Computed values

## CsCl-type rhodium aluminide
r²SCAN results
remark: not checked against measurements
Fermi surface area summed over both spins: 17.6 Å⁻²
mean Fermi velocity: 8.77 ×10⁵ m/s
density of states at the Fermi level: 0.218 states/(eV atom)

## the gas-phase dissociation Si(O)HBr → SiHBr + O
CCSD(T)//ωB97X-D3(BJ) results
remark: not checked against measurements
bond dissociation energy at 0 K: 5.98 eV

## *Al(CH3)3I → *Al(CH3)2I + *CH3 on the Al-terminated (110) facet of Al3Ta
r²SCAN+rVV10//rev-vdW-DF2 results
remark: the same calculation in rev-vdW-DF2 missed its lab check; only an estimate, as no saddle converged
activation barrier from the adsorbed reactant: 0.54 eV

## Mg and Nb co-doped wurtzite GaN (8.33% and 4.17% of cation sites, respectively), stress-free, one quasi-random Ga42Mg4Nb2N48 cell
r²SCAN results
remark: not checked against measurements
lattice constant a: 3.210 Å
lattice constant c: 5.202 Å

## B2 ScAl (space group Pm-3m, no. 221), r2SCAN structure
HSE06 + Boltzmann transport with a constant mean free path results
remark: not checked against measurements
transverse orbital magnetoresistance Δρ/ρ (averaged over three axes, with field times mean free path at 100 T nm): 0.29 %
transverse orbital magnetoresistance Δρ/ρ (averaged over three axes, with field times mean free path at 1000 T nm): 26 %
longitudinal orbital magnetoresistance Δρ/ρ (averaged over three axes, with field times mean free path at 100 T nm): 0.005 %
longitudinal orbital magnetoresistance Δρ/ρ (averaged over three axes, with field times mean free path at 1000 T nm): 0.17 %

## interstitial H at the asymmetric 70° grain boundary (10 -6 -4 1)/(8 -6 -2 -9) in hcp Ru, site ranked 58 of 112 from the most stable by a learned potential, 0.99 solute atoms per nm²
RPBE results
remark: not checked against measurements; it moved off that site as it relaxed
segregation energy from its most stable site in bulk Ru (negative if bound): -0.23 eV

## 4H-carborundum, Sb diffusing interstitially, path: the lowest for long-range travel within one plane, charge +3
HSE06 results
remark: a rival form or path lies close; not checked against measurements
migration volume (positive if pressure raises the barrier): 1.8 Å³
slope of the migration barrier with tensile biaxial strain in the (001) plane: -110 meV/%
slope of the migration barrier with tensile strain under uniaxial stress along [100] (minimum over orientations): -94 meV/%
slope of the migration barrier with tensile strain under uniaxial stress along [100] (maximum over orientations): 58 meV/%

## Zn and Nb co-doped wurtzite GaN (33.3% and 16.7% of cation sites, respectively), stress-free, one quasi-random Ga24Zn16Nb8N48 cell, lowest unconstrained path found for polarization reversal in 48 formula units
LDA results
remark: not checked against measurements
switching barrier: 59.6 meV per formula unit

## a-Al2O3 with F coverage of 7.2 nm⁻², surface Al atom (bonded to 3 O and F, and to F of the adsorbate; 3.0 Å below the adsorbate-free surface's top heavy atom) beside reacted HF (split into F (on Al) and H (on O)), coverage 0.90 per nm²
r²SCAN on r²SCAN+rVV10 geometries results
remark: one small patch, and a learned potential made the glass; the surface is metastable, as it has a lower form; other products may be lower
Bader charge of Al (ground state): 2.52 e
Bader charge of Al (with the core hole, counting its charge): 3.02 e

## In-Ga-Zn oxide (amorphous, 5:1:3 metal atomic ratio), O atom (bonded to 3 In; 2.59 Å from the defect) at interstitial H (charge -1; as H on metal; nearest metals In at 1.8 Å, Zn at 1.9 Å, In at 2.7 Å, Zn at 2.8 Å and Zn at 3.6 Å)
LAK on r²SCAN geometries results
remark: such values missed their lab check; a learned potential made the glass; usually not the lowest form at this charge
quadrupole coupling C_Q of ¹⁷O: 4.59 MHz

## OH-terminated MgO(111) with a bridging OH density of 13.1 nm⁻², O atom (in C2F3O2; bonded to C, and to 3 Mg of the surface) of the adsorbed product of the step OH* + CF3COOH → O2CCF3* + H2O, coverage 1.09 per nm²
r²SCAN ΔSCF on r²SCAN+rVV10 geometries results
remark: not checked against measurements; the product may have lower forms
core-level O 1s binding-energy shift (relative to O bonded to C in gaseous CF3COOH): -3.75 eV
initial-state part of the O 1s shift (relative to O bonded to C in gaseous CF3COOH): -2.24 eV
final-state (screening) part of the O 1s shift (relative to O bonded to C in gaseous CF3COOH): -1.51 eV

## clean Mo(110), reaction MoO2Cl2 → MoO2Cl* + Cl* at a full inhibitor layer of HCOOH (bound by HCOOH → CHO2* + ½ H2; 7.2 per nm²), 1.54 nm² cell, gas at 10 Pa
transition-state theory on rev-vdW-DF2//r²SCAN+rVV10 results
remark: not checked against measurements; the adsorbed precursor is ionized, so this holds only at about one per cell; the product can fall back, so it assumes a further step that takes 1 s; the top may be a constrained point on the way into the layer; with estimated vibrations
log10 of the net rate per site in s⁻¹, ignoring competing reactions (250 °C): -20.8
log10 of the net rate per site in s⁻¹, ignoring competing reactions (400 °C): -19.3
log10 of the net rate per site in s⁻¹, ignoring competing reactions (550 °C): -18.4

## the aqueous reaction H2O + SiH(GeH3)2(SiH3) → SiH(OH)(GeH3)2 + SiH4, undissociated molecules at 1 mol/L in pure water, no explicit solvent
ωB97M-V/C-PCM//B3LYP-D4 results
remark: checked against only a few measurements
Gibbs energy of reaction at 25 °C: -68.2 kJ/mol

## a-HfO2 with a surface OH coverage of 6.7 per nm², dichlorobis(cyclopentadienyl)hafnium adsorbed on a full inhibitor layer of aniline (bound by aniline + OH* → C6H6N* + H2O; 4.2 per nm²), less one molecule per cell,, 1.19 nm² cell
transition-state theory on r²SCAN+rVV10 results
remark: not checked against measurements; one patch of a glass that a learned potential made; with estimated vibrations
Arrhenius activation energy of molecular desorption (250 °C): 0.79 eV
log10 of the prefactor of molecular desorption in s⁻¹ (250 °C): 17.6
log10 of the rate constant of molecular desorption in s⁻¹ (150 °C): 8.2
log10 of the rate constant of molecular desorption in s⁻¹ (250 °C): 10.0
log10 of the rate constant of molecular desorption in s⁻¹ (350 °C): 11.2

## L12 TaIr3 (space group Pm-3m, no. 221), (001) top surface, current in that plane and perpendicular to [100], single crystal with fully diffuse surfaces
r²SCAN + a Boltzmann size-effect model results
remark: not checked against measurements; its bulk resistivity comes from a calculation that missed its lab check
thin-film resistivity at 295 K (5 nm thick): 21.1 μΩ cm
thin-film resistivity at 295 K (10 nm thick): 14.9 μΩ cm
thin-film resistivity at 295 K (20 nm thick): 11.4 μΩ cm

## CH4 on Ir(111) bearing a (2×2) quarter layer of O at fcc sites, coverage 0.98 per nm², intact
r²SCAN+rVV10 results
net Bader charge on the adsorbate: 0.04 e
work function change on adsorption: -0.30 eV

## O-O dimer formed by self-trapped holes (peroxide, defect charge +2) in a-InGaZnO4 at a reduced mass density of 4.75 g/cm³, on atoms within a few Å of an O site at the top of the valence band, originally bonded to Zn at 1.87 Å, In at 2.08 Å, In at 2.10 Å, Fermi level at the conduction band minimum, against the perfect film
HISS results
remark: a learned potential made the glass; not checked against measurements, and a related check on crystals missed; one site in one model
formation energy (charge +2): 4.50 eV

## the gas-phase reaction TiCl4(C2H4) → TiCl4 + C2H4
ωB97M-V//PBE0-D3(BJ) results
remark: not checked against measurements; a ligand is only loosely held
bond dissociation enthalpy at 298 K: 6.2 kJ/mol
Gibbs energy of reaction at 298 K and 1 bar: -24 kJ/mol
Gibbs energy of reaction at 500 K and 1 bar: -48 kJ/mol
Gibbs energy of reaction at 700 K and 1 bar: -73 kJ/mol

## aluminium nitride, Li_Al, charge -2, no free-carrier scattering, 1e20 defects/cm³, averaged over directions
PBEsol (partly with r²SCAN force constants) + T-matrix and Boltzmann transport results
remark: the same calculation in r2SCAN missed its lab check on dopants that give free carriers; the defect's scattering is probably a little low
reduction of the lattice thermal conductivity at 300 K: 36 %
added thermal resistivity at 300 K: 1.8 m K/kW

## PtSi(011) surface step from Si3H8* + F* to SiH3SiH2SiH2* + HF* (terminating layer Si, crystal axes b < a < c)
r²SCAN+rVV10//rev-vdW-DF2 results
remark: not checked against measurements
reaction energy (each species adsorbed separately): 0.91 eV

## a shorted capacitor of polar (Pca21) ZrO2 (001) between RuAl(110) electrodes, 8 cation planes thick, CsCl-type RuAl strained to fit the film, abrupt single-domain model, polarization counted from cubic fluorite, planes counted from the interface that the polarization points away from
r²SCAN+rVV10 results
remark: not checked against measurements
out-of-plane polar cation-anion offset in cation plane 2: 0.30 Å
out-of-plane polar cation-anion offset in cation plane 3: 0.31 Å
out-of-plane polar cation-anion offset in cation plane 4: 0.31 Å
out-of-plane polar cation-anion offset in cation plane 5: 0.31 Å
out-of-plane polar cation-anion offset in cation plane 6: 0.32 Å
out-of-plane polar cation-anion offset in cation plane 7: 0.33 Å

## cubic germanium (space group Fd-3m, no. 227), in tension along [210], other stresses relaxed
RPBE results
true tensile stress (at 15% tensile strain): 9.96 GPa
true tensile stress (at 17.5% tensile strain): 10.7 GPa
true tensile stress (at 20% tensile strain): 11.0 GPa
true tensile stress (at 22.5% tensile strain): 11.0 GPa
true tensile stress (at 25% tensile strain): 11.0 GPa
true tensile stress (at 26.2% tensile strain): 10.9 GPa

## orthorhombic SrPtIn2 (space group Cmcm, no. 63), r2SCAN structure, axes a < c < b
HSE06 results
ballistic conductance per area (across the (001) plane): 0.480 ×10¹⁵ S/m²
ballistic conductance per area (across the (100) plane): 0.404 ×10¹⁵ S/m²
ballistic conductance per area (across the (010) plane): 0.301 ×10¹⁵ S/m²
ballistic conductance per area (across the (110) plane): 0.392 ×10¹⁵ S/m²
ballistic conductance per area (across the (101) plane): 0.414 ×10¹⁵ S/m²
ballistic conductance per area (across the (011) plane): 0.447 ×10¹⁵ S/m²

## gaseous AsH2(OMe), name: methoxyarsine
binary-encounter-Bethe (BEB) theory on Hartree-Fock orbitals with an ωB97M-V threshold results
remark: not checked against measurements
total electron-impact ionization cross section at 12 eV: 0.304 Å²
total electron-impact ionization cross section at 15 eV: 1.21 Å²
total electron-impact ionization cross section at 20 eV: 3.04 Å²
total electron-impact ionization cross section at 30 eV: 5.81 Å²
total electron-impact ionization cross section at 50 eV: 8.06 Å²
total electron-impact ionization cross section at 70 eV: 8.53 Å²

## carbon-doped oxide (SiCOH) with one CH3 for every three Si (amorphous Si30C10O55H30 model), one NO molecule, at one cell's bottleneck, centred 2.06 Å from the nearest atom of the undisturbed glass, closest contact N to H 2.42 Å, at the transition state
r²SCAN+rVV10 results
remark: the glass is a bond-switching model; the search can miss sites where the gas takes an electron or reacts; the gas only turns or shifts at the saddle; the top is approximate, as no saddle converged
harmonic wavenumber of the guest with the glass held still (highest mode): 1970 cm-1
harmonic wavenumber of the guest with the glass held still (2nd highest mode): 200 cm-1
harmonic wavenumber of the guest with the glass held still (3rd highest mode): 190 cm-1
harmonic wavenumber of the guest with the glass held still (4th highest mode): 140 cm-1
harmonic wavenumber of the guest with the glass held still (5th highest mode): 100 cm-1

## the second transition state in the aqueous cleavage of the Ge-H bond of Ge(OH)3-H by OH⁻, 3 further explicit waters, etchant at 1 mol/L, associative path; at this point: Ge-H breaks
ωB97M-V/SMD//B3LYP-D4 results
Ge-H Wiberg bond order (bond to the leaving group): 0.12
intrinsic atomic orbital charge on the central Ge: 1.71 e
intrinsic atomic orbital charge on the leaving H: -0.44 e

## Cl atom loss from gaseous GeHCl2 to form GeHCl
B2GP-PLYP-D3(BJ)//ωB97X-D3(BJ) results
remark: not checked against measurements
bond dissociation energy at 0 K: 2.57 eV

## (0001)-oriented α-quartz SiO2 taken from a bare surface of siloxane bridges to a loading of 3.5 adsorbed HBr per nm², 1.44 nm² cell
r²SCAN+rVV10 results
remark: a rebuilt layer, which a real surface needn't reach; from a provisional projection
mean ICOHP of the intact back bonds to Si before the modification (surface O bonded to 1 H of the added atoms): -9.07 eV
mean ICOHP of the intact back bonds to Si after the modification (surface O bonded to 1 H of the added atoms): -9.18 eV

## gaseous [FeCl2]2
ωB97M(2)//PBE0-D3(BJ) results
remark: a ground state's spin is unsure
energy of the nonet relative to the singlet: 8.5 kJ/mol

## *SiH3SiH → *SiH3 + *SiH on the Si-terminated (111) facet of NiSi2
harmonic transition-state theory on optB88-vdW//rev-vdW-DF2 results
remark: the same calculation in rev-vdW-DF2 missed its lab check on barriers
log10 of the forward rate constant in s⁻¹ (200 °C): 9.4
log10 of the forward rate constant in s⁻¹ (300 °C): 10.0
log10 of the forward rate constant in s⁻¹ (400 °C): 10.4
log10 of the backward rate constant in s⁻¹ (300 °C, per site at unit coverages): 7.1

## one Co adatom on Cl/Si(100)-(2×1) with Cl–Si–Si–Cl dimers
r²SCAN+rVV10 results
remark: it lies within the top layers, so is no ordinary adatom; functionals disagree on its spin
distance to the nearest Si atom (at its lowest site): 2.23 Å
height above the clean surface's outermost atom (at its lowest site): -2.15 Å
Bader charge (at its lowest site): -0.31 e
magnitude of its Hirshfeld spin moment (at its lowest site): 0.94 μB

## the first transition state in the aqueous cleavage of the Ge-N bond of Ge(OH)3-NH2 (a cluster model of the oxidised surface of a nitride of Ge) by F⁻, 3 further explicit waters, etchant at 1 mol/L, associative path; at this point: Ge-F forms
B3LYP-D4/C-PCM results
Ge-N distance (bond to the leaving group): 1.838 Å
magnitude of the imaginary frequency: 83 cm-1
Ge-F distance (forming bond): 2.532 Å
angle between the forming bond and the bond to the leaving group: 78 degrees